BiInOF₄ in P2₁/c, No. 14; r2SCAN+rVV10; E_f: -2.47 eV per atom
Be₅Sb₂Te₄ in Pnma, No. 62; r2SCAN+rVV10; E_f: -0.31 eV per atom
KYHfTiO₆ in P2₁/c, No. 14; r2SCAN+rVV10; E_f: -3.46 eV per atom
BaY₂AcSbTe₃ in P4/mmm, No. 123; r2SCAN+rVV10; E_f: -1.58 eV per atom
Pd₅Pb in C2/m, No. 12; r²SCAN; E_f: -0.17 eV per atom
LiZn₂BS₄ in Pna2₁, No. 33; HSE06; E_f: -0.90 eV per atom
scandium digermanide in Cmcm, No. 63; r2SCAN+rVV10; E_f: -0.61 eV per atom
bridgmanite (MgSiO3) in Pnma; r²SCAN; E_f: -2.87 eV per atom; vs experimental value: formation enthalpy = -1457 kJ/mol (Mg-perovskite, 298 K)
Ag2BeSiS4 in I-4; r²SCAN; E_f: -0.66 eV per atom
U₂BiSe in R3̄m, No. 166; r²SCAN; E_f: -0.92 eV per atom
LiBi₃O₈ in Cmmm, No. 65; r2SCAN+rVV10; E_f: -1.08 eV per atom
Sc₂MoGaC₂ in P6₃/mmc, No. 194; r²SCAN; E_f: -0.56 eV per atom
Sr₃₂Mg₁₅SiP₃₂ in Cm, No. 8; LAK; E_f: -1.15 eV per atom
La₂Rh₃Si in R3̄m, No. 166; r²SCAN; E_f: -0.92 eV per atom
Ca₂Hg₅Cd₅O₁₀(OH)₂Cl₂ in P2₁/m, No. 11; HSE06+D3; E_f: -1.17 eV per atom
Hg₉Te in R3m, No. 160; r2SCAN+rVV10; E_f: 0.01 eV per atom
CoSc₂O₄ in P4₁22, No. 91; r2SCAN+U; E_f: -3.10 eV per atom
ScIn₂O₂ in R3̄m, No. 166; r²SCAN; E_f: -2.18 eV per atom
B₃As₂P in Cc, No. 9; r²SCAN; E_f: -0.22 eV per atom
Y₅Hf₃N₈ in P4/mmm, No. 123; r²SCAN; E_f: -1.93 eV per atom
Ag24BiO4(PO4)7 in I23; r2SCANh; E_f: -1.14 eV per atom
VReSi₄ in P6₄22, No. 181; r²SCAN; E_f: -0.40 eV per atom
WNiB2 in Cmcm; r²SCAN; E_f: -0.25 eV per atom
Sm₂MgPdO₆ in P2₁/c, No. 14; r²SCAN; E_f: -2.71 eV per atom